With DFT-PBEsol, we obtain for SrSnO3 (perovskite) ((111) film at -2% biaxial strain, space group P21/c) (remark: not checked against measurements) a computed VBM–CBM gap of 2.20 eV. Calculations on an O–Hf defect pair (O_i–Hf_In) in InGaZnO4 (P2/m) (Ga and Zn ordered in rows, charge 0, spin 1/2, on the In site with 6 O at a mean 2.19 Å, about Cs symmetry, nucleus: In with 6 O at 2.09 to 2.25 Å, 4.45 Å from the atom with the most spin, mean of 2 alike) with DFT-HSE06 (remark: this charge is never the stable one; the isotropic part lacks core polarization) yield an indium-115 isotropic HFC constant of 11.8 MHz and a ¹¹⁵In anisotropic HF coupling A_aniso (A∥ = A_iso + 2A_aniso) of 1.70 MHz. With ωB97M(2)//PBE0-D3(BJ), we obtain for the gas-phase reaction HfCl3(NEtMe) → HfCl3 + NEtMe (remark: not checked against measurements) a bond strength as the dissociation enthalpy at T = 298 K of 411.4 kJ mol⁻¹. Calculations on the reaction RuF5* + AlH3* → AlH3F* + RuF4* on Ru(0001) with harmonic transition-state theory on rev-vdW-DF2 (remark: this method missed its lab check on barriers) yield a base-10 logarithm of the per-site forward rate constant in s⁻¹ at 200 °C and unit coverages of 10.7, a base-10 logarithm of the per-site forward rate constant in s⁻¹ at 300 °C and unit coverages of 11.1, a base-10 logarithm of the per-site forward rate constant in s⁻¹ at 400 °C and unit coverages of 11.3 and a log10 of the reverse rate constant in s⁻¹ at 300 °C, per site at unit coverages of -9.0.